Simulation summary

Os4TaHf5 in #123
functional: r²SCAN
bulk modulus B: 207 GPa

GaV2C MAX phase
functional: r²SCAN
bulk modulus B: 189 GPa